When InAlGaAs₃ in C222₁ is calculated with HSE03 (remark: doubtful: it includes the strain energy of another functional's geometry), the enthalpy of mixing ΔH_mix from the I4̄m2 end members InGa₂As₃ and InAl₂As₃ is 1.63 meV per atom.